Simulation summary

At the HSE06+SOC level, TaCu3Te3Se (R3m) shows a ni(900 K) of 5.8e+15 per cm³.
According to r2SCAN+SOC, electrons in AgCNH2S2 (I-42d) has a S (900 K, doping 1e+18 cm⁻³) of -656 μV/K, a S (900 K, doping 1e+19 cm⁻³) of -458 μV/K, a S (900 K, doping 1e+20 cm⁻³) of -263 μV/K and a S (900 K, doping 1e+21 cm⁻³) of -84 μV/K.
At the r2SCAN+SOC level, electron transport in LaLiO2 (P2_1/c) shows a S (600 K, doping 1e+18 cm⁻³) of -728 μV/K, a S (600 K, doping 1e+19 cm⁻³) of -530 μV/K, a S (600 K, doping 1e+20 cm⁻³) of -335 μV/K and a S (600 K, doping 1e+21 cm⁻³) of -162 μV/K.
According to DFT (r2SCAN), MoLiRbO4 (Cc) has a maximum squared thickness-shear coupling factor of 8.7 %, a maximum e31,f of 0.33 C/m2 and a highest piezoelectric harvester figure of merit of 2.1 GPa.